DFT results

Crystal	Symmetry	measured	Method	Result
V2O2(OH)3	No. 8	V2O2(OH)3 (haggite, C2/m): density = 3.53 g/cm³	r²SCAN+U+rVV10	mass density 3.60 g/cm3; formation energy ΔEcp relative to the most competing phases 6 meV per atom
IrVO5	No. 15	-	r²SCANh	theoretical Eg^dir 1.02 eV; mass density 5.88 g/cm3; formation energy ΔEcp relative to the most competing phases 83 meV per atom